Calculated properties

With ωB97X-D3(BJ), we obtain for gas-phase SiH4 activation by Co(CO)3 through oxidative addition to yield CoH(SiH3)(CO)3 (remark: the bond is only partly broken in the product) an entropy of reaction at 298 K and 1 bar of -123.5 J/(mol K) and a zero-point vibrational energy contribution to the heat of reaction of 6.8 kJ mol⁻¹. Calculations on a Zn atom (bonded to 5 O; 3.01 Å from the defect) at an O vacancy (charge 0; the missing O was bonded to 2 Ga and 1 Zn; nearest metals Ga at 1.4 Å, Ga at 1.7 Å, Zn at 2.0 Å, Zn at 3.0 Å and In at 3.2 Å) in amorphous In-Ga-Zn-O (In:Ga:Zn = 2:1:2) with DFT-r2SCAN (remark: such values missed their lab check; a learned potential made the glass) yield a ⁶⁷Zn quadrupolar coupling constant C_Q of -11.4 MHz and an EFG asymmetry parameter η of 0.60. With HSE06//r2SCAN+rVV10, we obtain for hydroxylated α-Al2O3(0001) at 15.3 bridging OH per 100 Å² after adsorbing 1.5 HF per 100 Å² (1.37 nm² cell) (remark: a rebuilt layer, which a real surface needn't reach) a vacuum-referenced valence-band maximum (VBM) of the slab of -6.70 eV and an E_CBM − E_vac of the slab of -0.68 eV. With HISS, we obtain for Cr substituting for Si (Cr_Si) in 4H-CSi (on the quasi-cubic site of Si, net spin 2 μB at charge 0 and 3 μB at charge -1) (remark: such barriers missed their lab check, and real ones can be far lower) a Marcus electron-capture barrier, q = 0 of 0.35 eV and a Marcus barrier for hole capture in charge state -1 of 2.14 eV. With DFT-r2SCAN, we obtain for a Si dangling bond (backed by two Si and one O) near the interface of SiO2 on Si(001) (model 3) (0.7 Å into the Si from interface 2, total charge 0, reaction: Si• + HF → Si-F + H) (remark: one path at one site in one model; a route with other bond changes is lower; the released atom ends up bonded, not free; only H's modes are counted, with one too many at the saddle; not checked against measurements) a zero-point energy contribution to the forward reaction barrier for hydrogen (¹H) of -0.120 eV, a zero-point vibrational energy (ZPVE) correction to the forward barrier height, deuterium case of -0.085 eV, a ΔZPE of the reverse barrier with hydrogen of -0.009 eV, a zero-point energy correction to the reverse barrier for deuterium of -0.006 eV, a ΔE_ZPE (reaction, H) of -0.112 eV and a ZPE correction to ΔE_rxn with D in place of H of -0.079 eV. With r2SCAN+rVV10 on rescaled rev-vdW-DF2 geometries, we obtain for Ir in place of one W atom 4.4 Å below the W(110) surface (remark: the same calculation in rev-vdW-DF2 missed its lab check on pure metals) a substitution energy E_sub (Ir on the W site, elemental solid reference states) of 0.77 eV. Calculations on gaseous InH(NMe3) (name: hydrido(trimethylamine)indium) with ωB97M-V without VV10//ωB97X-D3(BJ) yield an electric dipole moment of 3.70 D. Calculations on an O atom (bonded to 2 In and 1 Zn at 1.94 to 2.14 Å) in amorphous In-Ga-Zn-O (In:Ga:Zn = 10:1:1) (defect-free, quenched sample 4) with DFT-r2SCAN (remark: such values missed their lab check; a learned potential made the glass) yield a ¹⁷O quadrupolar coupling constant C_Q of 4.07 MHz and an EFG asymmetry parameter η of 0.42. Calculations on a Zr atom (in a molecule with no bond to the surface; bonded to 3 N and 5 C) of intact adsorbed ZrCp(NMe2)3 on amorphous SiO2 with 4.1 Si-CH3 per nm² (coverage 0.69 per nm²) with r2SCAN ΔSCF on r2SCAN+rVV10 geometries (remark: its lab check passed, but had no case like this; one small patch, and a learned potential made the glass; its calibration, in a metal, may not carry over; less sure for a transition metal in a compound) yield a Zr 3d5/2 BE (vs. E_vac of the adsorbate-free surface, one-point calibration to experiment) of 184.78 eV. Calculations on the reaction AlMe2(OiPr) → C5H12AlO* + H* (by C-H scission; AlMe2(OiPr) = isopropoxodimethylaluminium) at a full inhibitor layer of acetic acid (bound by AcOH → C2H3O2* + ½ H2; 6.7 per nm²) on pristine Cu(111) (1.48 nm² cell, gas at 10 Pa) with transition-state theory on rev-vdW-DF2//r2SCAN+rVV10 (remark: not checked against measurements; assumes that the H is carried off; the inhibitors move aside, over an unknown barrier; with estimated vibrations) yield a log10 of the site-normalized net reaction rate in s⁻¹ at 150 °C, with competing channels neglected of -16.7, a log10 of the site-normalized net reaction rate in s⁻¹ at 250 °C, with competing channels neglected of -13.8 and a log10 of the site-normalized net reaction rate in s⁻¹ at 350 °C, with competing channels neglected of -11.8. Calculations on the [Sr(C2H3O2)(H2O)8]⁺ cation in water (capped square antiprismatic, singlet, ligand bound by 1 carboxyl O; ligand, in any protonation state: acetate) with B3LYP-D4/C-PCM with no outer waters yield a Sr–O_carboxyl bond distance of 2.620 Å, a minimum Sr–O(H2O) bond distance of 2.626 Å and a greatest strontium–oxygen bond length to an aqua ligand of 2.786 Å. With B2GP-PLYP-D3(BJ)//ωB97X-D3(BJ), we obtain for gaseous WOBr⁺ (triplet, cation of: bromooxotungsten) (remark: the singlet is spin-contaminated, so the true gap is probably about twice this) an E(singlet) − E(triplet) of 0.28 eV. With PBE0-D3(BJ)//ωB97X-D3(BJ), we obtain for the gas-phase dissociation CH2=CMeCOOMe → CH3C(CH2)CO + OCH3 (parent molecule: methyl methacrylate) (remark: not checked against measurements) a bond cleavage energy at 0 K of 4.04 eV. Calculations on iodine adatom layer on the CoSi(100) surface exposing both cobalt and silicon (1.17 nm² cell) with rev-vdW-DF2 (remark: not checked against measurements; at best metastable in rev-vdW-DF2) yield an average formation energy per adsorbate at a coverage of 7.7 nm⁻², relative to gas-phase I2 of -1.15 eV. Calculations on the vacancy–Al complex (V_Zn–Al_Zn) in wurtzite OZn (P6_3mc) (charge 0, spin 1/2, about C1 symmetry, nucleus: Zn with 4 O at 1.93 to 2.00 Å, 2.0 Å from the atom with the most spin) with DFT-HSE06 (remark: the isotropic part lacks core polarization) yield a ⁶⁷Zn isotropic hyperfine interaction A_iso of -17.9 MHz and a Zn-67 anisotropic HFCC A_dip (A∥ = A_iso + 2A_dip) of -1.62 MHz. With DFT-HSE06, we obtain for an O vacancy with added 2 F near the interface of orthorhombic Hf0.5Zr0.5O2(100) on amorphous SiO2 (0.3 Å into the orthorhombic Hf0.5Zr0.5O2 from interface 1) (remark: one site in one model; not checked against measurements) a passivation reaction energy (negative if exothermic) exchanging atoms with F2 molecules (Fermi level at mid-gap of orthorhombic Hf0.5Zr0.5O2) of -6.73 eV and a passivation reaction energy (negative if exothermic) from 2 HF, releasing H2 (Fermi level at mid-gap of orthorhombic Hf0.5Zr0.5O2) of -0.92 eV. Calculations on an In atom (neighbours O at 2.08, 2.08, 2.10, 2.12 and 2.19 Å; nearest metal Ga at 3.01 Å; 2.25 Å from the defect) at an O vacancy (charge +2; the missing O was bonded to 3 In and 1 Zn; nearest metals In at 2.3 Å, In at 2.4 Å, In at 2.4 Å, Zn at 2.7 Å and Ga at 3.6 Å) in amorphous In-Ga-Zn-O (In:Ga:Zn = 4:1:1) with HSE06 ΔSCF on r2SCAN geometries (remark: not checked against measurements; a learned potential made the glass; includes a lasting rearrangement of the glass; without the cell's charged background, about 0.2 eV higher per unit of positive charge) yield an In 3d core-level shift (CLS) from the mean In binding energy in the pristine film of 0.02 eV. With DFT (LDA), we obtain for antipolar orthorhombic Pbca Hf0.5Zr0.5O2 with a calcium cation fraction of 9.38% and a compensating oxygen-vacancy concentration of 4.69% of O sites (stress-free, one quasi-random Zr15Hf14Ca3O61 cell) (remark: not checked against measurements) a pseudocubic lattice parameter, shortest axis of 5.022 Å, a length of the middle pseudocubic axis of 5.080 Å and a max(a_pc, b_pc, c_pc) of 5.144 Å. With r2SCAN+rVV10, we obtain for Ge-doped antipolar orthorhombic Pbca Hf0.25Zr0.75O2 with 6.25% of the cation sites occupied by Ge (stress-free, one quasi-random Zr23Hf7Ge2O64 cell) (remark: not checked against measurements) a relative energy (polar Pca2_1 phase = 0) of 12.4 meV per formula unit. Calculations on Cu substituting for Ge (Cu_Ge) in alpha-GeSe (Pnma) (with the pure elements as reservoirs) with r2SCAN+rVV10 with HSE06 band edges (remark: not checked against measurements) yield a midgap formation energy of 0.23 eV and a favoured charge state with the Fermi energy at the middle of the band gap of -1 e. Calculations on the reaction N-AlMe(OiPr)* + N → N-AlMe(OCMe2)* + NH (hydrogen abstraction by a radical; following N-H* + AlMe2(OiPr) → N-AlMe(OiPr)* + CH4; the grafted Al is bonded to one N and one NH2 of the surface) on NH2/H-terminated AlN(10-10) (one NH2 per surface Al, one H per surface N) (0.93 nm² cell) with transition-state theory on rev-vdW-DF2//r2SCAN+rVV10 (remark: not checked against measurements) yield a log_10 k(100 °C) for barrier crossing by the adsorbed reactant (k in s⁻¹) of 11.1 and a log_10 k(200 °C) for barrier crossing by the adsorbed reactant (k in s⁻¹) of 11.4. Calculations on La substituting for Al (La_Al) in zincblende AlP (F-43m) with DFT-HSE06 (remark: this charge state isn't settled) yield a closest lanthanum–phosphorus distance, charge state +2 of 2.79 Å, a distance of the La atom from the lattice site, charge +2 of 1.01 Å, a closest lanthanum–phosphorus distance, charge state +1 of 2.72 Å, a distance of the La atom from the lattice site, charge +1 of 0.79 Å, a closest lanthanum–phosphorus distance, charge state 0 of 2.69 Å and a distance of the La atom from the lattice site, charge 0 of 0.72 Å. With CCSD(T)//ωB97M-V, we obtain for the gas-phase reaction NbH5 + NH3 → NbH4(NH2) + H2 (remark: not checked against measurements; the reactants first form a complex; the barrier from the reactants' complex may be much higher) a single-step enthalpy barrier at 298 K from separated reactants of -49.0 kJ mol⁻¹. Calculations on gaseous CoOI2 (name: diiodooxocobalt) with ωB97X-D3(BJ) (remark: a ground state's spin is unsure) yield a harmonic vibrational frequency of mode 1 of 6 (ascending order) of 90 cm⁻¹, a harmonic vibrational frequency of mode 2 of 6 (ascending order) of 94 cm⁻¹, a harmonic vibrational frequency of mode 3 of 6 (ascending order) of 103 cm⁻¹, a harmonic vibrational frequency of mode 4 of 6 (ascending order) of 176 cm⁻¹, a harmonic vibrational frequency of mode 5 of 6 (ascending order) of 214 cm⁻¹ and a harmonic vibrational frequency of mode 6 of 6 (ascending order) of 838 cm⁻¹. Calculations on Ta replacing one Ni atom at a depth of 0.7 Å in Ni-terminated δ-Ni2Si(100) (axes b < a < c) with RPBE on rescaled rev-vdW-DF2 geometries (remark: the same calculation in rev-vdW-DF2 missed its lab check on pure metals; the clean slab may be magnetic; a host atom moved far off its site) yield a substitution energy ΔE_sub (Ta source: solid Ta, Ni sink: bulk ferromagnetic Ni) of 1.44 eV. With DFT-HSE06, we obtain for the vacancy–B complex (V_Ga–B_Ga) in hexagonal GaN (charge -1, spin 1, about C1 symmetry, nucleus: N with 1 B at 1.60 Å and 2 Ga at 1.99 to 2.00 Å, with the most spin) an atomic p spin population ρ_p (PAW sphere) of 0.550 electrons. With RPBE on rescaled r2SCAN geometries, we obtain for a freestanding 0.46-nm-thick (111)-oriented thin film of Mo (Im-3m) (5 atomic layers, 300 K, current along [1-21]) (remark: not checked against measurements; very sensitive to the Fermi level) a width-normalized ballistic conductance at ΔE_F = -0.2 eV of 4.09 G₀/nm, a width-normalized ballistic conductance at ΔE_F = -0.1 eV of 4.59 G₀/nm, a width-normalized ballistic conductance at ΔE_F = +0.1 eV of 0.954 G₀/nm and a width-normalized ballistic conductance at ΔE_F = +0.2 eV of 1.27 G₀/nm. With HSE06 on r2SCAN geometries, we obtain for an O atom (bonded to 3 Ga; 2.70 Å from the defect) at an O vacancy holding one H (charge -1; as H on metal; the missing O was bonded to 3 Ga; nearest metals Ga at 1.4 Å, Ga at 1.6 Å, Ga at 2.2 Å, Ga at 3.4 Å and Zn at 3.4 Å) in non-crystalline Ga-Zn oxide of metal composition Ga:Zn = 2:1 (remark: such values missed their lab check; a learned potential made the glass; metals trap two of the electrons, and in HSE06 such forms are almost never as stable as charge +1) a ¹⁷O quadrupolar coupling constant C_Q of 5.14 MHz. Calculations on the 90° Shockley partial dislocation in InP (F-43m) (Burgers vector 1/6⟨112⟩, line along ⟨110⟩, glide plane (111), core structure: glide set, with the single-period reconstruction, dipole array with cores 20 Å apart) with HSE06 on r2SCAN geometries (remark: not checked against measurements) yield a total energy per unit length of dislocation line, E_core + E_el + E_SF, In/P core average of 0.527 eV/Å. Calculations on a 5-atom copper cluster supported on β-Si3N4(10-10) bearing 4.5 NH2 and 4.5 NH per square nanometre (unreacted with the surface) with r2SCAN+rVV10 (remark: this method missed its lab check) yield an energy of the heaped or upright form less the flat-lying form of -0.15 eV. Calculations on a primary O recoil in MgO (Fm-3m) (bonded to 6 Mg, 184-atom cell at 0 K, kicked about 3° off [211], 33° from pointing at a bonded neighbour, on a line that passes 1.1 Å from the Mg atom 1.8 Å ahead, one trajectory after a recoil of 74 eV) with r2SCAN molecular dynamics (remark: the pseudopotentials are a few % off in the closest collision) yield a distance between the recoiling atom and its original site 314.98 fs into the recoil of 5.12 Å and a distance between the recoiling atom and its original site 468.73 fs into the recoil of 5.13 Å. With B3LYP-D4/C-PCM with no outer waters, we obtain for [Cu(N2H4)(H2O)5]2+ (solvent: water) (octahedral, doublet, ligand bound by 1 amine N; ligand, in any protonation state: hydrazine) a Cu–N_amine bond distance of 2.013 Å, a minimum Cu–O(H2O) bond distance of 2.023 Å and a greatest copper–oxygen bond length to an aqua ligand of 2.340 Å.